Computed values

crystalline Ta2I10, molecular crystal, P-1, Z = 1 per primitive cell, hypothetical packing taken from the Nb analogue by rev-vdW-DF2 (remark: the crystal's vibrations may need more k-points) → lowest optical phonon frequency at q = 0 28 1/cm
tetragonal molybdenum disilicide in I4/mmm, C11b structure, (001)[100] shear, all other stress components relaxed by DFT (r2SCAN) → Si–Si distance for the most elongated Si–Si neighbor pair under 26.2% shear strain 3.171 Å, Si–Si distance for the most elongated Si–Si neighbor pair under 28% shear strain 3.318 Å
interstitial H in amorphous In-Ga-Zn oxide (In:Ga:Zn = 4:2:3), 24 sampled sites that can trap electrons, Fermi level at the conduction band minimum by HISS (remark: a learned potential made the glass) → fraction of sites with stable charge state +1 96 %, fraction of sites with stable charge state -1 4 %
cubic copper in Fm-3m, I–vacancy complex, nearest neighbors of I: 12 Cu by DFT (r2SCAN) → energy quantum of the softest of the three localised iodine vibrations with the host held fixed 15 meV, I vibrational energy ħω (middle of three modes, frozen host lattice) 15 meV, highest vibrational mode energy ħω of I (host atoms fixed) 15 meV
amorphous In-Zn oxide (In:Zn = 1:5), O atom (bonded to 4 Zn; 2.74 Å from the defect) at interstitial H (charge -1; as a hydroxyl; nearest metals Zn at 2.3 Å, Zn at 2.3 Å, Zn at 2.6 Å, Zn at 2.7 Å and Zn at 2.9 Å) by DFT (r2SCAN) (remark: not checked against measurements; a learned potential made the glass; it may ionize in a larger cell; metals trap two of the electrons, and in HSE06 such forms are almost never as stable as charge +1; without the cell's charged background, about 0.2 eV higher per unit of positive charge; with the core hole its sign may differ) → ΔE_B(O 1s, initial state) with respect to the pristine-film O average -0.27 eV, change in the atom's initial-state O 1s binding energy on introducing the defect -0.29 eV
wurtzite GaN alloyed with Er at 8.33% of the cation sites, unstressed, disorder represented by a single Ga44Er4N48 quasirandom cell by r2SCAN+rVV10 (remark: not checked against measurements) → unit-cell edge length a 3.228 Å, c-axis lattice parameter 5.209 Å
gas-phase reaction ZrCp2Cl2 → ZrCpCl2 + Cp by a collision-limit estimate on ωB97M(2)//PBE0-D3(BJ) with Lindemann falloff (remark: not checked against measurements) → log₁₀ k_ub (s⁻¹), upper bound at T = 300 °C and p(N2) = 100 Pa -13.9
α-aluminium oxide, interstitial S (S_i), lowest-energy structure on the migration pathway by DFT (r2SCAN) (remark: a rival form or path lies close; not checked against measurements) → relaxation volume ΔV_rel of the -2 charge state, Fermi energy at the valence band edge 25.5 Å^3, V_rel (q = -2, E_F = CBM) 9.6 Å^3
Mg/1T-HfS2 monolayer with one upper-face S monovacancy (one Mg atom, no substrate) by rev-vdW-DF2 on r2SCAN+rVV10 geometries (remark: the same calculation in r2SCAN+rVV10 missed its lab check; may not be converged) → transition-state energy relative to the isolated atom, for passage through the sheet 1.46 eV, energy of the penetration transition state referenced to the adatom on the pristine sheet 2.73 eV
bare a-InGaZnO4 surface, C atom (bonded to 3 H and N; one of 6 alike) of intact adsorbed In(NMe2)3, θ = 0.86 nm⁻² by r2SCAN ΔSCF on r2SCAN+rVV10 geometries (remark: its lab check passed, but had no case like this; one small patch, and a learned potential made the glass) → C 1s core-electron binding energy (CEBE) from the adsorbate-free substrate's vacuum level on a scale anchored to one measured line 291.40 eV
NH(ads) on freestanding ML-MoS2, adsorbed without dissociation, 0.72/nm² by r2SCAN+rVV10 → Bader charge on the adsorbate (net, positive for electron loss) -0.93 e, adsorption-induced change in vacuum level, ΔE_vac 0.07 eV, size of the Hirshfeld-partitioned spin moment on the adsorbed species 0.00 μB
the gas-phase ion-pair formation e⁻ + TMCTS → C3H13O4Si4⁺ (SMILES C[SiH]1O[SiH]O[SiH](C)O[SiH](C)O1) (rearranged) + CH3⁻ + e⁻, parent molecule: 2,4,6,8-tetramethylcyclotetrasiloxane by r2SCAN-D4//ωB97X-D3(BJ) (remark: not checked against measurements) → thermochemical threshold at 0 K 9.55 eV
acac* + CH3CH2OH* → Hacac* + CH3CH2O* on Ni(111), Hacac: acetylacetone (enol), acac: acetylacetonate by harmonic transition-state theory on RPBE//rev-vdW-DF2 → log₁₀(k_−1/s⁻¹), reverse step, per site with θ = 1 for each reacting adsorbate, T = 300 °C 9.4
zinc-blende Si0.5Ge0.5 in F-43m, Ge interstitial (Ge_i), ordered alloy, total magnetic moment 0 μB for q = +2 and 1 μB for q = +1 by hybrid DFT (HSE06) (remark: one charge is never the lowest (negative U); such barriers missed their lab check, and real ones can be far lower) → Marcus electron-capture barrier, q = +2 0.11 eV, Marcus barrier for hole capture in charge state +1 1.52 eV
Cl on O's site in amorphous Ga-Zn oxide (Ga:Zn = 5:1), at an O site originally bonded to Ga at 1.83 Å, Ga at 1.84 Å, Ga at 1.92 Å, Fermi level at the conduction band minimum, against ½Cl2 and ½O2 by HSE06 (relaxed in HSE06) (remark: a learned potential made the glass; not checked against measurements; one site in one model) → defect formation energy E^f[X^q] for q = +1 3.87 eV
gas-phase reaction Sn(OiPr)4 + HF → SnF(OiPr)3 + iPrOH by r2SCAN-D4//PBE0-D3(BJ) (remark: not checked against measurements; the saddle lies below the separated products; the reactants first form a complex; the barrier from the reactants' complex may be much higher) → one-step enthalpic barrier at 298 K, measured from the isolated reactants -44.3 kJ/mol